First-principles data

crystal  space group  case  theory  remark  result
diamond cubic Si  Fd-3m  Bi on Si's site next to Te on Si's site, in its lowest form at each charge  HSE06  the pair may not be bound  formation enthalpy change ΔHf of the defect (q = +3, EF = E_VBM) at -1.5% hydrostatic volumetric strain 269 meV; formation enthalpy change ΔHf of the defect (q = +3, EF = E_VBM) at +1.5% hydrostatic volumetric strain -262 meV; formation energy at -1% strain under [110] uniaxial stress relative to the unstrained crystal, charge state +3, energetically most favourable orientation, Fermi level at the valence band maximum 317 meV; formation energy at +1% strain under [110] uniaxial stress relative to the unstrained crystal, charge state +3, energetically most favourable orientation, Fermi level at the valence band maximum 6 meV
bare Co(0001)  -  C atom (bonded to 3 H and C) of intact adsorbed EtI, coverage 1.19 per nm²  PBEsol ΔSCF on r2SCAN+rVV10 geometries  its lab check passed, but had no case like this; at best metastable, as a reacted form is lower; the hole is probably overscreened in this small cell  C 1s binding energy (referenced to the Fermi level, calibrated to one measured line) 284.93 eV
gaseous Ni(CH2CHCH2)Cp  -  10 Pa in N2 carrier gas at 100 Pa  unimolecular rate theory on ωB97M(2)//PBE0-D3(BJ)  the same calculation in ωB97M-V missed its lab check on main-group rates; the fastest channel needs a change of spin, so may be far slower  upper-limit log10 k_tot (k_tot in s⁻¹), single-step unimolecular dissociation, all channels, 100 °C -33.8; upper-limit log10 k_tot (k_tot in s⁻¹), single-step unimolecular dissociation, all channels, 200 °C -22.4; upper-limit log10 k_tot (k_tot in s⁻¹), single-step unimolecular dissociation, all channels, 300 °C -14.9; upper-limit log10 k_tot (k_tot in s⁻¹), single-step unimolecular dissociation, all channels, 400 °C -9.7
bare (-111) surface of monoclinic ZrO2  -  Si atom (bonded to 3 Cl and Si) of intact adsorbed Si2Cl6, adsorbed at an areal density of 0.75/nm²  HSE06 ΔSCF on r2SCAN+rVV10 geometries  not checked against measurements; at best metastable, as a reacted form is lower  Si 2p3/2 XPS chemical shift referenced to the Si atom bonded to Si and 3 Cl in the free Si2Cl6 molecule -1.64 eV
dissociation of adsorbed SiH2I to adsorbed SiH2 and I on Sc/Si-terminated ScSi(010) (unit cell with c < a < b)  -  -  r2SCAN+rVV10//rev-vdW-DF2  the same calculation in rev-vdW-DF2 missed its lab check; a bond is so stretched that an adsorbate may be little more than its pieces  intrinsic activation energy of the surface step, from the adsorbed reactant 0.11 eV
amorphous In-Ga-Zn oxide (In:Ga:Zn = 3:2:1)  -  hydroxyl's O at interstitial H (charge +1)  r2SCAN with half a core hole  such values missed their lab check; a learned potential made the glass; some sites include a lasting rearrangement of the glass  site-averaged O K-edge onset shift ΔE_onset (32 sites, relative to the same atom in the defect-free cell) 1.91 eV; O K-edge absorption onset shift relative to the same atom without the defect, minimum over 32 sites 0.84 eV; O K-edge absorption onset shift relative to the same atom without the defect, maximum over 32 sites 2.41 eV; 1σ scatter of the energy shift of the O K-edge XAS onset over 32 sites 0.43 eV; O K-edge onset shift relative to the same atom without the defect, averaged over the 3 sites bonded to 1 Ga and 1 Zn 1.98 eV; averaged shift in the absorption threshold energy of the O K edge relative to the same atom without the defect, 4 sites bonded to 2 In 1.34 eV
interstitial H near the interface of amorphous HfO2 on amorphous SiO2  -  0.8 Å into the amorphous HfO2 from interface 1, bonded to 1 O at charge +1, bonded to 2 Hf at charge -1  HSE06  one site in one model  total spin magnetic moment (q = +1) 0.00 μB; shortest bond length of the H atom, to O, charge state +1 0.963 Å; IAO charge of the H atom, charge state +1 0.41 e
V_As near the Al2O3/In0.5Ga0.5As(110) interface  -  5.0 Å deep in In0.5Ga0.5As, measured from interface 1 (upper (110) face of In0.5Ga0.5As against Al2O3), 2 Ga + 2 In neighbours  HSE06  one site in one model; shallow levels aren't counted; includes a wider rearrangement of the stack  q(EF = E_VBM), In0.5Ga0.5As 1 e; favored charge state under n-type-limit conditions, EF = EC of In0.5Ga0.5As -1 e
Al2Sc  Fd-3m  one extra Sc atom, on an Al site, having kicked out the Al atom  RPBE + dilute-defect thermodynamics  not checked against measurements  effective energy of formation of the defect at low temperature, stoichiometric crystal 4.26 eV
AlNTi2  P63/mmc  Cr(i) diffusion  RPBE on r2SCAN geometries  -  magnetic moment of Cr in the lowest-energy state 2.09 μB
an extra V atom in amorphous Ir45Ta55  -  relaxed from the largest voids, mean over sites  PBEsol on r2SCAN geometries  the same calculation in r2SCAN missed its lab check; a learned potential made the glass; single hops understate the barrier to diffusion  lowest single-hop migration barrier 1.29 eV
gas-phase proton-transfer reaction TaClI4 + HCl → TaCl2I3 + HI  -  -  transition-state theory with Eckart tunneling on ωB97M-V//ωB97X-D3(BJ)  this method missed its lab check on rates  log10 P_rxn (per collision, T = 100 °C, high-pressure limit) -6.9; log10 P_rxn (per collision, T = 200 °C, high-pressure limit) -6.3; log10 P_rxn (per collision, T = 300 °C, high-pressure limit) -5.8; log10 P_rxn (per collision, T = 400 °C, high-pressure limit) -5.5
a-In–Ga–Zn–O with cation ratio In:Ga:Zn = 2:3:1  -  Ga atom (bonded to 5 O; 2.87 Å from the defect) at interstitial H (charge +1; as a hydroxyl; nearest metals Ga at 2.5 Å, In at 2.6 Å, Ga at 2.7 Å, In at 2.9 Å and Ga at 2.9 Å)  LAK on r2SCAN geometries  such values missed their lab check; a learned potential made the glass  gallium-71 quadrupolar coupling C_Q -17.6 MHz
hydroxylated α-Al2O3 (0001) facet with bridge-bonded OH at a surface concentration of 15.3/nm²  -  O atom (in a molecule with no bond to the surface; bonded to C; one of 6 alike) of intact adsorbed dicobalt hexacarbonyl tert-butylacetylene, adsorbed at an areal density of 0.73/nm²  HSE06 ΔSCF on r2SCAN+rVV10 geometries  its lab check passed, but had no case like this; less sure, as electrons probably drifted into a level that the hole pulls down  O 1s core-level binding energy (CLBE, from the surface's pre-adsorption vacuum level, aligned to one measured peak) 538.60 eV; XPS chemical shift of O 1s from the substrate component 4.44 eV
SiO2 on the (001) surface of Si0.75Ge0.25 constrained in plane to the silicon lattice  -  Si atom (bonded to 2 Si at 2.35 Å and 1 Ge at 2.55 Å; 2.0 Å from the defect's centre; 7.9 Å into the Si0.75Ge0.25 from the interface) at a Si vacancy (charge 0; 8.9 Å into the Si0.75Ge0.25 from the interface) in a stack  PBEsol ΔSCF on HSE06 geometries  atoms' shifts narrowly missed their lab check; one small model of the interface; the alloy is an ordered stand-in; the frozen core made Si's shifts 12% too large in test molecules  final-state contribution to the Si 2p core-level shift relative to the same atom without the defect -0.45 eV
amorphous InGaO_x (In/Ga = 2/1)  -  O atom (bonded to 2 In and 1 Ga at 1.88 to 2.12 Å), no defects, quench #4  r2SCAN with semicore states  such values missed their lab check; a learned potential made the glass  ¹⁷O QCC (C_Q) 3.60 MHz